{"formula": "Zn2Sn2BiP2As", "sg": "C2, no. 5", "xc": "DFT (LDA)", "ΔEf [eV/atom]": -0.07}
{"formula": "Ti2MoAl intermetallic", "sg": "Fm-3m, no. 225", "xc": "DFT (LDA)", "ΔEf [eV/atom]": -0.32}
{"formula": "BaBiS3", "sg": "Imma", "xc": "DFT-r2SCAN", "ΔEf [eV/atom]": -1.06}
{"formula": "CsRbO2Cl", "sg": "Cm, no. 8", "xc": "DFT-HSE06", "ΔEf [eV/atom]": -1.12}